{"formula": "Zn2GeS4(101)", "sg": "No. 121", "case": "9.3-Å-thick slab", "xc": "PBE", "computed min. direct gap [eV]": 2.362}